{"formula": "wurtzite AlN", "sg": "P6₃mc, No. 186", "case": "Hf substitutional on Al neighboring interstitial N, charge +1, spin 1/2, about C1 symmetry, nucleus: Al with 4 N at 1.85 to 1.87 Å, 2.75 Å from the atom with the most spin", "xc": "DD-PBE0 on HSE06 geometries", "²⁷Al C_Q [MHz]": 8.30, "N↑ − N↓ in the atom's Voronoi cell [electrons]": 0.026}